DFT results

With DFT (r2SCAN), we obtain for Hf2TiPd2Ni2Sb4 (space group Pm) (external pressure of 8 GPa) a lattice parameter along the a axis of 6.592 Å, a lattice parameter b of 4.004 Å, a lattice parameter c of 7.509 Å, a theoretical density of 10.24 g/cm3, a mean distance to the closest neighbouring atom of 2.558 Å and a minimum first-shell coordination distance d_min of Sb of 2.473 Å.